Calculated properties

Calculations on the reaction C2H5O* → C2H5* + O* at a full inhibitor layer of ethanol (bound by EtOH → C2H5O* + ½ H2; 5.9 per nm²) on clean Mo(110) (1.54 nm² of surface per supercell) with transition-state theory on r2SCAN+rVV10 (remark: this method missed its lab check on layers' densities and losses; the reference surface relaxed to a lower form; the top and products are at different molecules of the layer; with estimated vibrations) yield an Arrhenius activation energy E_a,f of the forward step, T = 250 °C of 0.81 eV, a forward Arrhenius parameter lg(A/s⁻¹) at 250 °C of 13.5, a 250 °C rate constant in the forward direction, as log10(k/s⁻¹) of 5.6 and a log10 of the forward rate per site in s⁻¹ at 250 °C, ignoring the reverse reaction of 5.6.
With transition-state theory on rev-vdW-DF2//r2SCAN+rVV10, we obtain for the reaction C4H9S* + H* → BuSH at a full inhibitor layer of butanethiol (bound by BuSH + NH2* → C4H9S* + NH3; 3.8 per nm²) on aminated m-HfO2(001) with 3.8 bridging NH2/nm² and 3.8 bridging OH/nm² (1.06 nm² of surface per supercell) (remark: r2SCAN+rVV10 missed its lab check on layers' densities and losses; a lower path may exist; the slab has a lower form) an Arrhenius activation energy E_a,f of the forward step, T = 250 °C of 0.85 eV, a 250 °C rate constant in the forward direction, as log10(k/s⁻¹) of 5.4 and a log k_b (base 10, backward reaction, s⁻¹) at 250 °C of 8.2.